First-principles data

We ran PBE+D3 on GaAlP2 (R3m) and found that its harmonic mean of the directional hole effective masses is 0.268 m_0.